Computed values

Sr<sub>3</sub>LaNi<sub>8</sub> (R3m) by DFT (PBEsol) → volume 16.0 Å³ per atom